* LuNaTe2 in P-3m1, trigonal: r²SCAN mean phonon thermal conductivity κph at a temperature of 300 K 2.292 W m⁻¹ K⁻¹, 300 K lattice thermal conductivity (LTC) transverse to the c axis 2.836 W m⁻¹ K⁻¹, lattice thermal conductivity κL along c at 300 K 1.204 W m⁻¹ K⁻¹, Tr(κL)/3 at 300 K with zero isotopic mass variance 2.314 W m⁻¹ K⁻¹
* MgSe2Zn in P-4m2, tetragonal, (4+4) SL: PET-OMAD-S (machine-learned potential) mean phonon thermal conductivity κph at a temperature of 300 K 8.773 W m⁻¹ K⁻¹, 300 K lattice thermal conductivity (LTC) transverse to the c axis 9.927 W m⁻¹ K⁻¹, lattice thermal conductivity κL along c at 300 K 6.465 W m⁻¹ K⁻¹, Tr(κL)/3 at 300 K with zero isotopic mass variance 9.163 W m⁻¹ K⁻¹
* monoclinic ZrO2 in P21/c: PET-OMAD-S (machine-learned potential) mean phonon thermal conductivity κph at a temperature of 300 K 9.063 W m⁻¹ K⁻¹, Tr(κL)/3 at 300 K with zero isotopic mass variance 9.152 W m⁻¹ K⁻¹ [measured: thermal conductivity = 7.1 W/(m K) (monoclinic, ceramic, 298 K)]
* AlAs3B2 in I-4m2, tetragonal, under 5 GPa pressure: GGA-PBEsol (remark: doubtful: two programs disagree under PBEsol) mean phonon thermal conductivity κph at a temperature of 300 K 82.67 W m⁻¹ K⁻¹, lattice thermal conductivity κL along c at 300 K 52.81 W m⁻¹ K⁻¹, Tr(κL)/3 at 300 K with zero isotopic mass variance 83.94 W m⁻¹ K⁻¹